DFT results

Formula	Case	Theory	Remark	Result
a-HfSiO4	reaction Hf-O + H2S → Hf-SH + H-O of one molecule with one Hf-O bond, Hf–O site (1.97 Å, chosen for a low product energy), reactant complex: attacked Hf bonded to 6 O, leaving O to 2 Hf, angle 107° relative to the bond	r2SCAN+rVV10	a learned potential made the glass; other bonds change too	atoms-in-molecules (AIM) charge on the Hf undergoing attack 2.64 e; leaving O Bader charge -1.20 e; Bader effective charge of the S atom originating from the molecule -0.27 e; Bader charge on the transferred H atom 0.06 e
amorphous Hf2Si2O5N2	reaction Hf-O + H2 → Hf-H + H-O of one molecule with one Hf-O bond, at one 2.11 Å bond picked for a low product, with the attacked Hf bonded to 4 O and 2 N, and the leaving O to 3 Hf at angles of 91° and 122° to the bond, before the molecule comes	r2SCAN+rVV10	a learned potential made the glass	atoms-in-molecules (AIM) charge on the Hf undergoing attack 2.53 e; leaving O Bader charge -1.33 e